DFT results

[DFT (PBEsol)] hexagonal magnesium iridium palladium germanide Mg₄IrPdGe₂ (space group P6̄m2), tin incorporated on the germanium sublattice (Sn_Ge) (next to 3 Ir), 12.5% Sn: density of states within about 0.4 eV of the Fermi energy = 0.204 states/eV per atom